Calculated properties

Within r²SCAN, Pb2Fe2OS2F2 (I4/mmm) (-2% biaxial strain in the (001) plane) is found to have a strain normal to the (001) plane of 2.289 %.
trigonal TaMn3Ge2C2 (#156) was studied in r2SCAN+rVV10, where its density of states within about 0.2 eV of the Fermi level equals 0.318 states/eV per atom, its spin polarisation near the Fermi level equals -37.38 % and its largest spin moment on one atom equals 2.388 μB.